Simulation summary

| crystal | case | theory | remark | q_O (IAO, ground state) [e] |
|---|---|---|---|---|
| HfO2/N-incorporated SiO2 on (001) silicon | O atom (bonded to 2 Si at 1.62 to 1.63 Å with an angle of 123°; 2.1 Å into the amorphous SiO2 from the Si/SiO2 interface at the channel's upper face) in a stack | HSE06 | one small model of the interface | -0.93 |